DFT results

HfSn₂S₂Se₄ (Cm) by PET-OMat-S+D3(BJ) (machine-learned potential) (remark: without LO-TO splitting) => ω_max(Γ) 296 cm⁻¹
Pd5PbGe (P4/mmm) by HSEsol (remark: without LO-TO splitting) => ω_max(Γ) 249 cm⁻¹